Calculated properties

Q: What does LAK give for tetragonal Ru$_2$NiAl$_2$ (No. 107) (ε_[001] = +1.2%, uniaxial)?
A: The theoretical band gap is 0.00 eV.

Task: estimate the BEEF-vdW result for trigonal Ga$_5$AlN$_3$As$_3$ (No. 156) (+2.4% (0001) biaxial strain, out-of-plane dimension fixed).
Answer: theoretical band gap 0.00 eV

Q: What does MS2 give for tetragonal YZrPt$_2$ (No. 123)?
A: The theoretical band gap is 0.00 eV.

Q: What does EV93 give for orthorhombic SrHfS$_3$ (No. 63)?
A: The theoretical band gap is 1.42 eV.